DFT results

Calculations on the reaction Cl* + H* → HCl(g) (recombinative desorption) at neighbouring atoms of two dimers in one row (Si-Cl and Si-H) on otherwise clean Si(001)-2×1 with one As atom at the other end of the first atom's dimer (cell cross-section 2.36 nm² parallel to the surface) with transition-state theory on RPBE//r²SCAN+rVV10 (remark: r2SCAN+rVV10 missed its lab check on barriers; the saddle may be that of another motion) yield a log10 of the rate constant in s⁻¹ at 400 °C of -5.8, a log10 of the rate constant in s⁻¹ at 600 °C of -1.0, a log10 of the rate constant in s⁻¹ at 800 °C of 2.0 and a log10 of the rate constant in s⁻¹ at 1000 °C of 4.0.
Calculations on the reaction Cl* + H* → HCl(g) (recombinative desorption; both atoms leave one Ge atom) with both atoms from the first of two neighbouring top atoms that aren't dimerised (GeH-Cl and GeH-H) on otherwise H-covered Si(001)-2×1 (2.36 nm² cell) with transition-state theory on rev-vdW-DF2//r²SCAN+rVV10 (remark: r2SCAN+rVV10 missed its lab check on barriers) yield a log10 of the rate constant in s⁻¹ at 400 °C of 1.8, a log10 of the rate constant in s⁻¹ at 600 °C of 4.6, a log10 of the rate constant in s⁻¹ at 800 °C of 6.3 and a log10 of the rate constant in s⁻¹ at 1000 °C of 7.5.
Calculations on the reaction F* + H* → HF(g) (recombinative desorption) at two bonded surface atoms (Ge-F and Ge-H) on otherwise H-covered Si(110) (1.25 nm² cell) with transition-state theory on r²SCAN+rVV10 (remark: this method missed its lab check on barriers) yield a log10 of the rate constant in s⁻¹ at 400 °C of -2.3, a log10 of the rate constant in s⁻¹ at 600 °C of 1.3, a log10 of the rate constant in s⁻¹ at 800 °C of 3.5 and a log10 of the rate constant in s⁻¹ at 1000 °C of 5.1.
Calculations on the reaction O-SiH3* + H2O2 → O-SiH2(OOH)* + H2 (co-reactant's ligand exchange; following O-H* + SiH3(NiPr2) → O-SiH3* + HNiPr2; the grafted Si is bonded to one O of the surface) on α-cristobalite SiO2(101) surface with a single-silanol density of 4.9 nm⁻² (cell cross-section 1.63 nm² parallel to the surface) with transition-state theory on ωB97M-V//r²SCAN+rVV10 with a CCSD(T) cluster correction (remark: r2SCAN+rVV10 missed its lab check on barriers; a lower path may exist) yield a log10 k (s⁻¹) for barrier crossing from the adsorbed state, 300 °C of -1.4 and a log10 k (s⁻¹) for barrier crossing from the adsorbed state, 400 °C of 0.4.
Calculations on the reaction O-H* + O-AlMeCl* → (O)2AlCl* + CH4 (later ligand exchange; following O-H* + AlMe2Cl → O-AlMeCl* + CH4; the grafted Al is bonded to one O and two OH of the surface) on hydroxylated α-Al2O3(0001) surface (15.3 bridging OH nm⁻²) (cell cross-section 1.37 nm² parallel to the surface) with transition-state theory on r²SCAN+rVV10 (remark: this method missed its lab check on barriers) yield a log10 of the rate constant in s⁻¹ at 100 °C of 6.7, a log10 of the rate constant in s⁻¹ at 200 °C of 8.0, a log10 of the rate constant in s⁻¹ at 300 °C of 8.8 and a log10 of the rate constant in s⁻¹ at 400 °C of 9.4.
With transition-state theory on rev-vdW-DF2//r²SCAN+rVV10, we obtain for the reaction C (second layer) + Si (top layer) → C (top layer) + Si (second layer) (direct exchange between the top two layers; the two bonded atoms swap places directly, with no adatom or vacancy to help) on biaxially strained H-covered Si(001)-(2×1), ε = +3.0% (cell cross-section 2.51 nm² parallel to the surface) (remark: not checked against measurements; a spin crossing wasn't calculated; a structure isn't fully relaxed; its electronic state is in doubt) a log10 of the rate constant in s⁻¹ at 400 °C of -5.9, a log10 of the rate constant in s⁻¹ at 600 °C of -1.5, a log10 of the rate constant in s⁻¹ at 800 °C of 1.3 and a log10 of the rate constant in s⁻¹ at 1000 °C of 3.3.
With transition-state theory on RPBE//r²SCAN+rVV10, we obtain for the ligand transfer O* + NbCl5 → O-NbCl4* + Cl*, which hands Cl to a top Zr atom (originally bonded to 6 O) on clean monoclinic ZrO2(-111) surface (simulation cell with a 1.33 nm² cross-section parallel to the surface) (remark: not checked against measurements; a higher saddle may lie on the way) a log10 k (k in s⁻¹) at 150 °C, starting from the adsorbed state of 9.3, a log10 k (k in s⁻¹) at 250 °C, starting from the adsorbed state of 9.9 and a log10 k (k in s⁻¹) at 350 °C, starting from the adsorbed state of 10.3.
Calculations on the reaction H* + H* → H2(g) (recombinative desorption) at neighbouring atoms of two dimers in one row (Si-H and Si-H) on otherwise clean Si0.25Ge0.75(001)-2×1, strained to the lattice of Si (−3.0%) (2.36 nm² cell) with transition-state theory on HSE06-D3(BJ)//r²SCAN+rVV10 (remark: r2SCAN+rVV10 missed its lab check on barriers; a state with two lone dangling bonds may have a lower, spin-polarized form; one random arrangement of the alloy) yield a log10 of the rate constant in s⁻¹ at 300 °C of -3.0, a log10 of the rate constant in s⁻¹ at 400 °C of -0.6 and a log10 of the rate constant in s⁻¹ at 500 °C of 1.2.
With transition-state theory on RPBE//r²SCAN+rVV10, we obtain for the etch step *RhCl2 + *Cl → RhCl3(g) (the Rh is an adatom, and takes Cl from the terrace) on Rh(111) with a terrace Cl coverage of 1.0 nm⁻² (simulation cell with a 0.99 nm² cross-section parallel to the surface) (remark: not checked against measurements; a higher saddle may lie on the way; its electronic state is in doubt; r2SCAN+rVV10's magnetism here may be an artefact; the products lie above the transition state) a log10 of the rate constant for crossing the barrier (in s⁻¹) at 25 °C of 5.7, a log10 of the rate constant for crossing the barrier (in s⁻¹) at 250 °C of 8.7 and a log10 of the rate constant for crossing the barrier (in s⁻¹) at 600 °C of 10.3.
With transition-state theory on rev-vdW-DF2//r²SCAN+rVV10, we obtain for the reaction SiH4(g) → SiH3* + H* (dissociative adsorption) at the two atoms of one dimer (bare Si and bare Si) on clean Si(001)-(2×1) surface with a nearby Sb atom in the nearest equivalent top site without a bond to the reaction site (cell cross-section 2.36 nm² parallel to the surface) (remark: r2SCAN+rVV10 missed its lab check on barriers) a log10 k (s⁻¹) for barrier crossing from the adsorbed state, 800 °C of 10.6.
With transition-state theory on ωB97M-V//r²SCAN+rVV10, we obtain for the reaction N-SiHCl2* + NH3 → N-SiHCl(NH2)* + HCl (co-reactant's ligand exchange; following N-H* + SiHCl3 → N-SiHCl2* + HCl; the grafted Si is bonded to one NH of the surface) on β-phase Si3N4(0001) with surface group densities of 6.0 nm⁻² (NH2) and 6.0 nm⁻² (NH) (cell cross-section 1.50 nm² parallel to the surface) (remark: r2SCAN+rVV10 missed its lab check on barriers; the products lie above the transition state) a log10 k (s⁻¹) for barrier crossing from the adsorbed state, 300 °C of 10.7 and a log10 k (s⁻¹) for barrier crossing from the adsorbed state, 400 °C of 11.2.
With transition-state theory on RPBE//r²SCAN+rVV10, we obtain for the reaction O-H* + MoO2Cl2 → O-MoO2Cl* + HCl (first ligand exchange) on hydroxylated bixbyite Y2O3(111) surface with a bridging OH density of 3.1 nm⁻² (cell cross-section 1.94 nm² parallel to the surface) (remark: r2SCAN+rVV10 missed its lab check on barriers; a higher saddle may lie on the way; a lower path may exist) a log10 k (s⁻¹) for barrier crossing from the adsorbed state, 100 °C of -4.4, a log10 k (s⁻¹) for barrier crossing from the adsorbed state, 200 °C of -0.6, a log10 k (s⁻¹) for barrier crossing from the adsorbed state, 300 °C of 1.8 and a log10 k (s⁻¹) for barrier crossing from the adsorbed state, 400 °C of 3.5.
With transition-state theory on rev-vdW-DF2//r²SCAN+rVV10, we obtain for the ligand transfer F* + BCl3 → Cl* + BFCl2, which hands Cl to a top Ca atom (originally bonded to 7 F) on CaF2(111) (1.52 nm² cell) (remark: r2SCAN+rVV10 missed its lab check on barriers; a lower path may exist; the products lie above the transition state; the saddle may be that of another motion) a log10 k (k in s⁻¹) at 150 °C, starting from the adsorbed state of 8.9, a log10 k (k in s⁻¹) at 250 °C, starting from the adsorbed state of 9.6 and a log10 k (k in s⁻¹) at 350 °C, starting from the adsorbed state of 10.1.
With transition-state theory on RPBE//r²SCAN+rVV10, we obtain for the reaction H* + H* → H2(g) (recombinative desorption) at two neighbouring top atoms (Al-H and Ga-H) on hydrogen-covered GaN(0001) (H coverage of 3/4 monolayer, surface supercell of 1.05 nm²) (remark: r2SCAN+rVV10 missed its lab check on barriers; the products lie above the transition state) a log10 of the rate constant in s⁻¹ at 700 °C of 4.5, a log10 of the rate constant in s⁻¹ at 900 °C of 6.1 and a log10 of the rate constant in s⁻¹ at 1100 °C of 7.2.
Calculations on the reaction N2H4 → NHNH2* + H* (dissociative adsorption) on Mo(110)-(2×1)-O surface (0.5 ML, threefold hollow sites) (cell cross-section 1.12 nm² parallel to the surface) with transition-state theory on r²SCAN+rVV10 (remark: this method missed its lab check on barriers) yield a log10 k (s⁻¹) for barrier crossing from the adsorbed state, 100 °C of 6.3, a log10 k (s⁻¹) for barrier crossing from the adsorbed state, 200 °C of 7.7, a log10 k (s⁻¹) for barrier crossing from the adsorbed state, 300 °C of 8.6 and a log10 k (s⁻¹) for barrier crossing from the adsorbed state, 400 °C of 9.3.
Calculations on the etch step *WO2 + *F → WO2F(g) (the W is an adatom, and takes F from the terrace) on W(110) with a terrace F coverage of 0.9 nm⁻² (simulation cell with a 1.13 nm² cross-section parallel to the surface) with transition-state theory on RPBE//r²SCAN+rVV10 (remark: not checked against measurements; a higher saddle may lie on the way; the products lie above the transition state) yield a log10 of the rate constant for crossing the barrier (in s⁻¹) at 25 °C of -3.5, a log10 of the rate constant for crossing the barrier (in s⁻¹) at 250 °C of 3.4 and a log10 of the rate constant for crossing the barrier (in s⁻¹) at 600 °C of 7.1.
Calculations on the reaction SnH3* → SnH* + H2(g) (elimination from an adsorbed fragment; the group's H leaves with one of its own H atoms) at two bonded surface atoms (Ge-SnH3 and Ge-H) on otherwise hydrogen-terminated Ge(110) surface (cell cross-section 1.36 nm² parallel to the surface) with transition-state theory on ωB97M-V//r²SCAN+rVV10 with a CCSD(T) cluster correction (remark: not checked against measurements; a higher saddle may lie on the way; the surface rearranged as it relaxed) yield a log10 of the rate constant in s⁻¹ at 300 °C of -0.5, a log10 of the rate constant in s⁻¹ at 400 °C of 1.5 and a log10 of the rate constant in s⁻¹ at 500 °C of 3.0.
Calculations on the reaction AsH3(g) → AsH2* + H* (dissociative adsorption) at the two atoms of one dimer (bare Si and bare Si) on clean Si(001)-(2×1) surface with a nearby Sn atom in the nearest equivalent top site without a bond to the reaction site (cell cross-section 2.36 nm² parallel to the surface) with transition-state theory on r²SCAN+rVV10 (remark: this method missed its lab check on barriers; the adsorbed state is at another site) yield a log10 k (s⁻¹) for barrier crossing from the adsorbed state, 400 °C of 8.4, a log10 k (s⁻¹) for barrier crossing from the adsorbed state, 600 °C of 9.4, a log10 k (s⁻¹) for barrier crossing from the adsorbed state, 800 °C of 10.0 and a log10 k (s⁻¹) for barrier crossing from the adsorbed state, 1000 °C of 10.4.
Calculations on the etch step (*NH)2(*O)SiF + HF(g) + H2O(g) → (*NH)(*O)SiF2 + *NH2 + H2O(g) (HF breaking the Si-N back bond, with H2O as the proton's relay) on amorphous Si2N2O surface with 1.7 NH2/nm², 3.4 OH/nm² and 3.4 NH/nm² (cleaving the 1.71 Å bond of the Si initially bound to F, O, N and N at 1.59, 1.64, 1.69 and 1.71 Å, respectively, 1.18 nm² slab cell) with transition-state theory on RPBE//r²SCAN+rVV10 (remark: r2SCAN+rVV10 missed its lab check on barriers; its edge-sharing tetrahedra may be unusually reactive; one patch of a glass that a learned potential made; one site of one small amorphous model; the surface is metastable, as it has a lower form) yield a log₁₀ of the surface reaction rate constant k (s⁻¹) from the adsorbed state at 25 °C of -7.9, a log₁₀ of the surface reaction rate constant k (s⁻¹) from the adsorbed state at 250 °C of 0.3 and a log₁₀ of the surface reaction rate constant k (s⁻¹) from the adsorbed state at 600 °C of 4.6.
With transition-state theory on HSE06-D3(BJ)//r²SCAN+rVV10, we obtain for the reaction O-H* + O-WF5* → (O)2WF4* + HF (later ligand exchange; following O-H* + WF6 → O-WF5* + HF; the grafted W is bonded to one O and one OH of the surface) on OH-terminated amorphous InGaZnO4 (6.9 OH/nm²) (cell cross-section 1.16 nm² parallel to the surface) (remark: r2SCAN+rVV10 missed its lab check on barriers; one patch of a glass that a learned potential made) a log10 of the rate constant in s⁻¹ at 100 °C of 2.0, a log10 of the rate constant in s⁻¹ at 200 °C of 4.3, a log10 of the rate constant in s⁻¹ at 300 °C of 5.8 and a log10 of the rate constant in s⁻¹ at 400 °C of 6.9.
Calculations on the reaction C2H5* → H* + C2H4(g) (β-hydride elimination; the group's β H atom goes to a surface P atom that is bonded to its site) at the two atoms of one dimer (Ga-C2H5 and bare P) on otherwise clean GaP(001)-2×4 with mixed dimers (2.36 nm² cell) with transition-state theory on rev-vdW-DF2//r²SCAN+rVV10 (remark: not checked against measurements) yield a log10 of the rate constant in s⁻¹ at 400 °C of 5.8, a log10 of the rate constant in s⁻¹ at 550 °C of 7.1 and a log10 of the rate constant in s⁻¹ at 700 °C of 8.0.
With transition-state theory on HSE06-D3(BJ)//r²SCAN+rVV10, we obtain for the reaction O-H* + O-Sn(NMe2)3* → (O)2Sn(NMe2)2* + HNMe2 (later ligand exchange; following O-H* + Sn(NMe2)4 → O-Sn(NMe2)3* + HNMe2; the grafted Sn is bonded to one O and one OH of the surface) on hydroxylated ZnO (wurtzite) (0001), 5.6 bridging OH/nm^2 (cell cross-section 1.08 nm² parallel to the surface) (remark: r2SCAN+rVV10 missed its lab check on barriers; the polar slab has an unscreened field; the products lie above the transition state) a log10 of the rate constant in s⁻¹ at 100 °C of 7.2, a log10 of the rate constant in s⁻¹ at 200 °C of 8.4, a log10 of the rate constant in s⁻¹ at 300 °C of 9.2 and a log10 of the rate constant in s⁻¹ at 400 °C of 9.8.